Simulation summary

Formula; Space group; Case; Functional; Result
rock-salt SnTe; Fm-3m; S substituting for Te, 1 in 16; PBEsol; "lattice parameter a 6.273 Å; average of the 6 shortest interatomic distances from the doping site 3.027 Å; per-atom volume change ΔV/V0 -0.917 %"
K16Au4TeCl11; I4/mmm; -; r2SCAN; "lattice parameter a 12.90 Å; lattice parameter c 12.94 Å"
ordered Mg0.2Cd0.4Zn0.4O; I-4m2; -; r2SCAN; "lattice parameter a 3.339 Å; lattice parameter c 24.11 Å"
MgPb2S3 (magnesium lead sulfide); Immm; -; HSE06; "lattice parameter a 3.969 Å; cell length b 5.820 Å; lattice parameter c 12.30 Å; density ρ 6.251 g/cc; average nearest-neighbor distance 2.746 Å; shortest interatomic contact 2.639 Å"
Fe-Co-Pt compound Fe4Co7Pt3; P4mm; Mo_{Fe} (site 3 of 4), 25% Mo; PBEsol; "lattice parameter a 2.726 Å; lattice parameter c 22.67 Å; average of the 8 shortest interatomic distances from the doping site 2.619 Å; per-atom volume change ΔV/V0 1.858 %"
Sr4BiP2 (strontium bismuth phosphide); I-42d; Si_{Bi}, 1 in 4; r2SCAN; "lattice parameter a 9.578 Å; lattice parameter c 9.451 Å; average of the 8 shortest interatomic distances from the doping site 3.351 Å; per-atom volume change ΔV/V0 -1.589 %"
Cs2ZnP2Se6; P-1; Ga substituting for Zn, 1 in 4; r2SCAN; "lattice parameter a 7.817 Å; cell length b 7.833 Å; lattice parameter c 12.86 Å; average of the 4 shortest interatomic distances from the doping site 2.432 Å; per-atom volume change ΔV/V0 0.397 %"
ordered PbS0.5Te0.5; P1; -; PBEsol; "lattice parameter a 4.364 Å; cell length b 7.565 Å; lattice parameter c 11.54 Å"